When an In atom (bonded to 5 O; to 6 O without the defect; 2.44 Å from the defect) at an O vacancy (charge 0; the missing O was bonded to 2 In and 2 Zn; nearest metals In at 1.4 Å, Zn at 1.8 Å, In at 2.4 Å, Zn at 2.8 Å and In at 3.8 Å) in amorphous InGaZnO4 is calculated with r2SCAN (remark: such values missed their lab check, which had only other elements; a learned potential made the glass; the sign means little, as η is near 1), the C_Q(¹¹⁵In) is 208 MHz and the η_Q is 0.94.